- Y5BiTe4 [I4/mmm]: r2SCAN+rVV10 (remark: metallic, and in good metals electrons carry most of the heat) bulk over shear modulus 2.34, longitudinal sound speed 3.99 km/s, transverse sound speed 2.08 km/s, mean sound speed 2.33 km/s, Debye temperature 224 K, minimum lattice thermal conductivity 0.48 W/(m K)
- Ba3MgGe2 [Ibam]: r²SCAN bulk over shear modulus 1.68, longitudinal sound speed 3.18 km/s, transverse sound speed 1.83 km/s, mean sound speed 2.04 km/s, Debye temperature 185 K, minimum lattice thermal conductivity 0.35 W/(m K)
- La2Ga6Sn [P-3m1]: r²SCAN (remark: metallic, and in good metals electrons carry most of the heat) bulk over shear modulus 1.87, longitudinal sound speed 4.10 km/s, transverse sound speed 2.29 km/s, mean sound speed 2.55 km/s, Debye temperature 272 K, minimum lattice thermal conductivity 0.62 W/(m K)
- TiCo6Al5 [Cmmm]: r²SCAN (remark: metallic, and in good metals electrons carry most of the heat) bulk over shear modulus 1.45, longitudinal sound speed 7.34 km/s, transverse sound speed 4.40 km/s, mean sound speed 4.87 km/s, Debye temperature 638 K, minimum lattice thermal conductivity 1.7 W/(m K)
- AgScTe2O8 [Cmmm]: r²SCAN bulk over shear modulus 2.72, longitudinal sound speed 6.12 km/s, transverse sound speed 3.04 km/s, mean sound speed 3.41 km/s, Debye temperature 436 K, minimum lattice thermal conductivity 1.3 W/(m K)
- Cu2CdSnS4 [Pmn21]: r²SCAN bulk over shear modulus 2.79, longitudinal sound speed 4.69 km/s, transverse sound speed 2.31 km/s, mean sound speed 2.60 km/s, Debye temperature 279 K, minimum lattice thermal conductivity 0.68 W/(m K)
- MoFe6Al5 [Immm]: r²SCAN (remark: metallic, and in good metals electrons carry most of the heat) bulk over shear modulus 1.70, longitudinal sound speed 5.94 km/s, transverse sound speed 3.41 km/s, mean sound speed 3.79 km/s, Debye temperature 484 K, minimum lattice thermal conductivity 1.3 W/(m K)
- Mg2(PO4)(OH) [Pnma]: r²SCAN bulk over shear modulus 1.86, longitudinal sound speed 8.26 km/s, transverse sound speed 4.62 km/s, mean sound speed 5.15 km/s, Debye temperature 702 K, minimum lattice thermal conductivity 2.0 W/(m K)
- Cu2MoO5 [C2/m]: r²SCAN bulk over shear modulus 3.04, longitudinal sound speed 4.42 km/s, transverse sound speed 2.11 km/s, mean sound speed 2.38 km/s, Debye temperature 299 K, minimum lattice thermal conductivity 0.86 W/(m K)
- NiGa2O4 [R3m]: r2SCAN+U bulk over shear modulus 2.84, longitudinal sound speed 6.96 km/s, transverse sound speed 3.41 km/s, mean sound speed 3.83 km/s, Debye temperature 525 K, minimum lattice thermal conductivity 1.6 W/(m K)
- Fe4RhPd [F-43m]: r²SCAN (remark: metallic, and in good metals electrons carry most of the heat) bulk over shear modulus 2.34, longitudinal sound speed 5.62 km/s, transverse sound speed 2.93 km/s, mean sound speed 3.28 km/s, Debye temperature 417 K, minimum lattice thermal conductivity 1.2 W/(m K)
- CaIrGa6 [P4/mmm]: r²SCAN (remark: metallic, and in good metals electrons carry most of the heat) bulk over shear modulus 2.59, longitudinal sound speed 4.16 km/s, transverse sound speed 2.10 km/s, mean sound speed 2.35 km/s, Debye temperature 264 K, minimum lattice thermal conductivity 0.66 W/(m K)